formula  symmetry  case  method  a-axis length [Å]  cell length b [Å]  c lattice constant [Å]  average distance from the dopant site to its 4 nearest neighbors [Å]  relative change in mean atomic volume [%]
ordered Cd₀.₆Zn₀.₄S₀.₆Se₀.₄  #8  Bi replacing S (next to 1 Cd and 3 Zn), on 1 of 9 sublattice sites  PBEsol  13.59  4.115  10.02  2.696  3.036